Calculated properties

Q: What does SCAN+rVV10 give for Ca₂Au₁₀AlGa (space group P4̄m2) (remark: doubtful: it includes the strain energy of another functional's geometry)?
A: The E_form is -0.5 eV atom⁻¹.